Calculated properties

r2SCAN+rVV10 predicts that the band of the O-H stretch of weakly hydrogen-bonded OH bonded to Ga and Si (one mode per cell) at the reacting site after the step O-SiMe3* + GaMe3 → O-GaMe2* + SiMe4 (earlier: SiMe3(NMe2) binds at O-H and loses NMe2 as HNMe2) on SiO<sub>2</sub>(101) (α-cristobalite, 4.9 single silanols/nm²) (1.6 nm² surface cell) (remark: the product may have lower forms) has an average length of the bonds undergoing the stretching vibration of 0.974 Å, a longitudinal interatomic force constant (Cartesian IFC) of the bond of 44.6 eV/Å² and a H···O H-bond distance of 2.23 Å.
rev-vdW-DF2 gives the band of the W-Cl stretch of Cl bonded to W (one mode per cell) at the reacting site after the step WCl5 → WCl4* + Cl* on bare Ru(0001) surface (1.0 nm² surface cell) (remark: other bonds also changed, which the equation doesn't show; the product may have lower forms) an average length of the bonds undergoing the stretching vibration of 2.324 Å.
rev-vdW-DF2 predicts that the band of the antisymmetric C-H stretch of CH2 bonded to two C (one mode per cell) at the reacting site after the step Si-H* + Ru(EtCp)(dmpd) → Si-Ru(EtCp)* + Hdmpd (dmpd = 2,4-dimethylpentadienyl) on H-saturated Si(100)-2×1 (two H per dimer, one on each Si) (1.2 nm² surface cell) (remark: the product may have lower forms) has an average length of the bonds undergoing the stretching vibration of 1.106 Å.
PBEsol gives the band of the Si-N stretch of NH2 bonded to Hf and Si (4 modes per cell) at the reacting site after the step N-HfCl3* + NH3 → N-HfCl2(NH2)* + HCl (earlier: HfCl4 binds at N-H and loses Cl as HCl) on β-Si3N4(0001) with 6.0 NH2 and 6.0 NH per nm² (1.5 nm² cell) (remark: the product may have lower forms) an average length of the bonds undergoing the stretching vibration of 1.764 Å.